Computed values

Compound & Space group & Case & Method & Net spin moment of the cell [μB] & Largest spin moment on one atom [μB] \\
\hline
La2W2O9 & P-1 & Lu substituting for W (6-fold site), 1 in 4 & DFT-LDA & 3 & 0.548 \\